Simulation summary

hydroxyl-covered monoclinic HfO2(-111) with OH densities of 2.3 nm⁻² (terminal) and 2.3 nm⁻² (bridging), surface O atom (bonded to 3 Hf, and to Zr of the adsorbate; 1.5 Å below the adsorbate-free surface's top heavy atom) beside the adsorbed product of the step O-H* + O-Zr(C5H5)(NMe2)2* → (O)2Zr(C5H5)(NMe2)* + HNMe2 (earlier: ZrCp(NMe2)3 binds at O-H and loses NMe2 as HNMe2), adsorbate coverage of 0.76 per nm² | r2SCAN on r2SCAN+rVV10 geometries (remark: the product may have lower forms) | Bader charge on O in the ground state: -1.37 e | Bader atomic charge q(O) in the core-hole final state, hole charge counted: -0.83 e
monoclinic ZrO2 [P21/c], Nb on Zr's site next to a vacancy of Zr, charge -3, atom: O with 1 Nb at 1.86 Å and 1 Zr at 2.03 Å, 1.9 Å from the defect | r2SCAN meta-GGA | ground-state Bader charge of O: -1.10 e | O Bader charge variation ΔQ with respect to the perfect lattice: 0.20 e
α-alumina, oxygen self-interstitial next to a silicon dopant on an aluminum site, defect charge of -3 | r2SCAN meta-GGA | Bader charge on a single O atom at 0.2 Å from the defect centre: -1.68 e | Bader charge on a single Al atom at 1.8 Å from the defect centre: 2.51 e | Bader charge on a single Al atom at 1.9 Å from the defect centre: 2.50 e | Bader charge on a single Al atom at 2.0 Å from the defect centre: 2.51 e | Bader charge on a single O atom at 2.1 Å from the defect centre: -1.67 e | average net Bader charge of 2 oxygen atoms at a distance of 2.2 Å from the defect centre: -1.65 e
cubic yttrium oxide [No. 206], vanadium dopant on an yttrium site, charge state +2, at the Y site coordinated by 6 O at 2.25–2.33 Å | r2SCAN meta-GGA | average net Bader charge of 4 oxygen atoms at a distance of 1.8 Å from the defect centre: -1.20 e | average net Bader charge of 2 oxygen atoms at a distance of 2.6 Å from the defect centre: -1.42 e | average net Bader charge of 2 yttrium atoms at a distance of 3.6 Å from the defect centre: 2.20 e | average net Bader charge of 4 yttrium atoms at a distance of 3.7 Å from the defect centre: 2.21 e | average net Bader charge of 4 yttrium atoms at a distance of 3.9 Å from the defect centre: 2.21 e | average net Bader charge of 2 yttrium atoms at a distance of 4.0 Å from the defect centre: 2.20 e
HfZrO4 [Pc], Ta on Hf's site next to a vacancy of Hf, polar orthorhombic phase, Hf and Zr in alternate (001) planes, charge -3 | r2SCAN meta-GGA | Bader charge on a single O atom at 1.3 Å from the defect centre: -1.24 e | Bader charge on a single O atom at 1.4 Å from the defect centre: -1.25 e | Bader charge on a single O atom at 2.5 Å from the defect centre: -1.24 e | Bader charge on a single O atom at 2.7 Å from the defect centre: -1.32 e | Bader charge on a single O atom at 2.9 Å from the defect centre: -1.33 e | Bader charge on a single Zr atom at 2.9 Å from the defect centre: 2.66 e
SiO2(101) (α-cristobalite, OSiMe3: 2.4 nm⁻², OH: 2.4 nm⁻²), O atom (in a molecule with no bond to the surface; bonded to H and C; donating an H bond to O) of intact adsorbed 2,2,6,6-tetramethyl-3,5-heptanedione (enol), adsorbate coverage of 0.61 per nm² | r2SCAN on r2SCAN+rVV10 geometries (remark: one of several forms of this termination) | Bader charge on O in the ground state: -1.21 e | Bader atomic charge q(O) in the core-hole final state, hole charge counted: -0.73 e | increase in the adsorbate's Bader electron population with the core hole (an overestimate of the charge transfer): 0.06